Simulation summary

Compound  Symmetry  Case  Theory  Remark  Result
hcp Er  -  (0001) slab, slab thickness = 8.6 Å  DFT-r2SCAN  doubtful  surface energy γ 0.5 J m⁻²
Ta$_{2}$MnFe  P4/mmm, #123  (110) slab, slab thickness = 8.6 Å  DFT-PBEsol  -  surface energy γ 2.8 J m⁻²
AuSb$_{2}$S$_{2}$  -  $\mathrm{Te_{Sb}}$ (5-fold site) in a sheet, 1/8 substitution  DFT-PBEsol  doubtful  WF 4.5 eV
ordered Sr$_{0.5}$Ca$_{0.5}$MoO$_{4}$  I-4, #82  -  DFT (LDA)  -  arithmetic mean of the Voigt and Reuss shear moduli 37.19 GPa; Hill Young's modulus E$_{H}$ 98.04 GPa; frequency of the highest optical mode at Γ in the computed cell 895.1 cm⁻¹; ν (Hill average) 0.318; polycrystalline longitudinal sound velocity 5.419 km/s; v$_{t}$ (polycrystal) 2.798 km/s